| compound | space group | case | experiment | functional | remark | result |
|---|---|---|---|---|---|---|
| GeSi4C4Sn | I-4 | - | - | r²SCAN | - | lattice parameter a 7.428 angstrom; c-axis lattice parameter 4.756 angstrom; mass per unit volume 4.451 g/cm^3; average nearest-neighbor distance 1.982 angstrom |
| CrW3O12 | Cm | - | - | r²SCAN | doubtful: the cells may differ in a second way, such as a distortion that only some of them made, so their differences needn't come from the stated change | lattice parameter a 10.67 angstrom; b-axis lattice constant 10.71 angstrom; c-axis lattice parameter 3.843 angstrom; maximum first-shell O–neighbour separation r_max 2.061 angstrom |
| Fe9Ge | C2/m | +0.8% uniaxial strain along [001] | unstrained Fe0.9Ge0.1 (α solid solution, Im-3m): density = 7.97 g/cm³ (heat treated at 1000 C) | GGA-PBEsol | - | lattice parameter a 11.94 angstrom; b-axis lattice constant 3.972 angstrom; c-axis lattice parameter 4.918 angstrom; mass per unit volume 8.513 g/cm^3; average nearest-neighbor distance 2.416 angstrom; shortest Fe–neighbor distance in the first coordination shell 2.405 angstrom |
| AlSc2B2N5 | R3m | at p = 1.5 GPa | - | r²SCAN | - | lattice parameter a 2.795 angstrom; c-axis lattice parameter 49.08 angstrom; mass per unit volume 3.129 g/cm^3; average nearest-neighbor distance 1.851 angstrom; average of the 3 shortest interatomic distances from the Al site 1.901 angstrom |